Within r2SCAN shifted to the HSE06 gap, Li5CoN2Br (space group P4/mmm, no. 123) is found to have a theoretical E_onset − Eg of 0.20 eV, a direct absorption edge (α = 10 μm⁻¹) of 3.85 eV, a linear absorption coefficient (direct transitions, 589 nm) of 0.00 per μm and an ideal PCE at 0.5 μm absorber thickness (direct transitions only) of 5.7 %.

Within r2SCAN+U shifted to the HSE06 gap, KLuFeO3 (space group Cmcm, no. 63) is found to have a theoretical E_onset − Eg of 0.62 eV, a direct absorption edge (α = 10 μm⁻¹) of 4.57 eV, a linear absorption coefficient (direct transitions, 589 nm) of 0.00 per μm and an ideal PCE at 0.5 μm absorber thickness (direct transitions only) of 4.8 %.